Computed values

WO2 (P2_1/c, no. 14) was studied in PBE (remark: doubtful: it includes the strain energy of another functional's geometry), where its formation energy from the elements equals -1.58 eV/atom. When it is measured, the formation enthalpy is -570 kJ/mol, or -1.97 eV/atom (298 K).
ordered Ru2Ge0.5Si0.5 (P-6m2, no. 187) was studied in r2SCAN, where its density of states within about 0.2 eV of the Fermi energy equals 0.901 states/eV per atom, its DOS spin polarization near EF equals -47.55 % and its maximum local spin moment equals 1.025 μ_B.